| compound | space group | functional | remark | density of states within about 0.4 eV of the Fermi level [states/eV per atom] |
|---|---|---|---|---|
| In₄SbN₃ | P4̄3m, #215 | revTPSS | doubtful | 0.259 |
| Be | P63/mmc | DFT-PBE | - | 0.070 |